First-principles data

At the PBEsol level, α-Zn3(PO4)2 shows a volumetric mass density of 3.78 g/cm3 and an energy above the convex hull of competing phases of -24 meV atom⁻¹. In the lab, it shows a density of 3.83 g/cm³ (monoclinic). According to r2SCAN, ZnGa4S7 [C2] has a volumetric mass density of 3.70 g/cm3 and a cohesive energy per atom of 3.65 eV atom⁻¹. According to r2SCAN+U, CaV2O4 [Fddd] has a volumetric mass density of 4.07 g/cm3 and an energy above the convex hull of competing phases of 77 meV atom⁻¹. According to r2SCAN, orthorhombic Cu6Zn2Al [Immm] has a volumetric mass density of 8.18 g/cm3, an energy above the convex hull of competing phases of 18 meV atom⁻¹, a cohesive energy per atom of 3.44 eV atom⁻¹ and an electronic density of states at the Fermi level N(E_F) of 0.27 per eV per atom.